Calculated properties

| crystal | space group | system | method | remark | conduction band minimum below the vacuum level [eV] | observed |
|---|---|---|---|---|---|---|
| HfSSe | P-3m1 | two-dimensional crystal, 1 layer | LDA | doubtful | 5.25 | - |
| (1 0 0)-oriented AgCuO surface | P4322 | 13.2 Å film | LAK | - | 5.36 | - |
| WSSe | P-3m1 | two-dimensional crystal, 3 layers | LDA | doubtful | 4.59 | - |
| ZrO2 | - | (010) film, about 8 Å thick, with Hf for the outermost Zr | HSE06@PBE | - | 1.60 | - |
| galena (PbS) | Fm-3m | (001) surface, 11.8 Å film | HSE06 | - | 2.95 | PbS (Fm-3m): electron affinity = 4.6 eV (300 K) |
| (1 0 1)-oriented ordered Ba0.5Sr0.5Cl2 surface | P4/mmm | 4.1 Å film | HSE06@PBE | - | 1.75 | - |
| In6TeS5 | - | two-dimensional crystal | PBE | doubtful | 4.39 | - |
| stannous oxide | Pmn21 | two-dimensional crystal, 4 layers | LDA | - | 3.58 | SnO (P4/nmm): electron affinity = 3.8 eV (printed film about 4 nm thick, UPS) |
| orthorhombic tridymite (SiO2) | C2221 | (110) surface, 4.4 Å film | PBE+D3 | - | 2.86 | SiO2 (amorphous): electron affinity = 0.9 eV (300 K, approximate) |
| (0 0 1)-oriented theta-aluminium oxide surface | - | 16.5 Å film | PBE | - | 3.80 | Al2O3 (phase not stated): electron affinity = 1.92 eV |
| Mg2PCl | P3m1 | (11-20) surface, 5.9 Å film | HSE06@PBE | - | 3.53 | - |
| Rb2CaH4 | - | film with its surfaces parallel to the (001) planes, about 15 Å thick, with F for the outermost H | rev-vdW-DF2 | - | 0.99 | - |
| (0 0 1)-oriented KSbS2 surface | C2/c | 8.9 Å film | r2SCAN | - | 3.16 | - |
| (1 1 0)-oriented mercuric telluride surface | F-43m | 13.8 Å film | HSEsol | - | 4.48 | HgTe (F-43m): electron affinity = 5.5 eV |
| MgAl2N2 | R-3m | (11-20) surface, 6.1 Å film | PBE | - | 3.08 | - |
| (0 0 1)-oriented scheelite-type yttrium vanadate surface | - | 5.7 Å film | revPBE | - | 3.97 | - |
| gallium monosulfide | - | two-dimensional crystal, under +1.2% of biaxial strain in its plane | PBE | - | 4.17 | - |
| (0 1 0)-oriented ordered MgSe0.75Te0.25 surface | Cm | 6.4 Å film | PBEsol | - | 3.35 | - |
| (0 1 0)-oriented Li2CrO3 surface | Cc | 4.2 Å film | PBE | - | 3.07 | - |
| (11-20)-oriented ordered MgCl1.5Br0.5 surface | P-6m2 | 8.6 Å film | LDA | - | 4.02 | - |
| GaAlB2N4 | Cm | (010) surface, 7.1 Å film | PBE | - | 3.17 | - |
| (11-20)-oriented InGaAlP3 surface | P3m1 | 4.0 Å film | PBEsol | - | 3.79 | - |
| (1 0 0)-oriented t-hafnium dioxide surface | - | 16.2 Å film | rev-vdW-DF2 | - | 2.34 | HfO2 (phase not stated): electron affinity = 2.7 eV |
| (1 0 0)-oriented yttrium orthochromite surface | Pnma | 8.4 Å film | r2SCAN | not the ground state | 3.45 | - |